First-principles data

Calculations on the (0001) face of rhombohedral Ho₆WN₆F₆ (R3̄) with DFT (r2SCAN) (remark: 4f levels left out) yield an ionization potential of 4.59 eV.
Calculations on the (001) face of tetragonal KIn₂PTe₂ (P4̄m2) with r2SCAN+rVV10 yield an ionization potential of 2.51 eV.
Calculations on the (001) face of tetragonal potassium titanium zinc silicide K₂TiZnSi₂ (P4̄m2) with DFT (r2SCAN) yield an ionization potential of 1.57 eV.
Calculations on the (100) surface of cubic CdO2 (Pa-3) with DFT (r2SCAN) yield an ionization potential of 4.84 eV.
With DFT (r2SCAN), we obtain for the (110) face of orthorhombic phosphoryl nitride (Ima2) an ionization potential of 8.60 eV.
Calculations on the (101̄) face of monoclinic sodium aurate (C2/m) with DFT (r2SCAN) yield an ionization potential of 5.62 eV.
With DFT (r2SCAN), we obtain for the (100) face of orthorhombic manganese silicon nitride (Pna2₁) an ionization potential of 4.25 eV.
Calculations on the (010) face of orthorhombic RbGeF₃ (Pna2₁) with DFT (r2SCAN) yield an ionization potential of 6.31 eV.
Calculations on the (112̄0) face of rhombohedral Zn₂SeS (R3m) with r2SCAN+rVV10 yield an ionization potential of 6.08 eV.
Calculations on the (102) face of tetragonal cadmium zinc sulfide CdZnS₂ (I4̄2d) with r2SCAN+rVV10 yield an ionization potential of 6.28 eV.
With DFT (r2SCAN), we obtain for the (100) face of orthorhombic LS2 (Aem2) an ionization potential of 7.12 eV.
With DFT (r2SCAN), we obtain for the (001) surface of Cs2WO3(SeO3) (Pnma) an ionization potential of 5.62 eV.
With DFT (r2SCAN), we obtain for the (100) face of orthorhombic hafnium tin oxide HfSnO₄ (Cmmm) an ionization potential of 7.65 eV.
Calculations on the (102) face of monoclinic mercury beryllium telluride HgBe₃Te₄ (C2) with DFT (r2SCAN) yield an ionization potential of 5.48 eV.
Calculations on the (101̄) face of calcium metagermanate wollastonite (P1̄) with DFT (r2SCAN) yield an ionization potential of 5.98 eV.
With DFT (r2SCAN), we obtain for the (110) face of orthorhombic tellurium(IV) oxide (Pbcn) an ionization potential of 6.16 eV.